Formula	Space group	System	Theory	r²SCAN+U emission energy E_em of Mn²⁺ [eV]
Ca3(CN2)S2	C2/m	-	r²SCAN+U, scaled to measurement	2.08
CaH2P2O7	C2/c	-	r²SCAN+U, scaled to measurement	2.19
beta-Zn2P2O7	C2/m	-	r²SCAN+U, scaled to measurement	1.78
spinel CdAl2O4	-	-	r²SCAN+U, scaled to measurement	2.47
ordered Mg0.25Cd0.75Cl2	R-3m	-	r²SCAN+U, scaled to measurement	1.88
Ca2MgTeO6	R-3	-	r²SCAN+U, scaled to measurement	1.92
LiZn2GaO4	Cmc21	-	r²SCAN+U, scaled to measurement	2.41
Mg(ClO4)2	P21/c	-	r²SCAN+U, scaled to measurement	1.98
lanthanum magnesium aluminum sulfide (LaMgAlS4)	Ama2	ion: Mn2+	r²SCAN+U, scaled to measurement	1.73
sodium magnesium chloride (Na6MgCl8)	Fm-3m	-	r²SCAN+U, scaled to measurement	1.99
Cd(OH)2·H2O	P21/m	-	r²SCAN+U, scaled to measurement	1.72
thiogallate-type CdAl2S4	-	ion: Mn2+	r²SCAN+U, scaled to measurement	2.13
BiCd2O2(PO4)	Cc	-	r²SCAN+U, scaled to measurement	1.82
perovskite CaSnO3	-	-	r²SCAN+U, scaled to measurement	2.01
Ca(H2PO2)2	C2/c	-	r²SCAN+U, scaled to measurement	2.08
Ba2CaC6O6N6	R-3	-	r²SCAN+U, scaled to measurement	2.01
MgAl6C3O4	R3	-	r²SCAN+U, scaled to measurement	2.45
rubidium magnesium chloride (RbMgCl3)	P63/mmc	-	r²SCAN+U, scaled to measurement	1.81
strontium cadmium zinc fluoride (SrCdZnF6)	Aea2	ion: Mn2+, site: Cd	r²SCAN+U, scaled to measurement	2.28
Pb3ZnSnGe4O14	P1	-	r²SCAN+U, scaled to measurement	1.70
Ba2Mg(BO3)2	R-3m	-	r²SCAN+U, scaled to measurement	2.02
Zn(BF4)F	C2/c	-	r²SCAN+U, scaled to measurement	2.08
Li2MgGeO4	Pmn21	-	r²SCAN+U, scaled to measurement	2.44
ilmenite-type ZnGeO3	R-3	-	r²SCAN+U, scaled to measurement	1.90
CdZnSiS4	I-4	ion: Mn2+, site: Zn	r²SCAN+U, scaled to measurement	1.93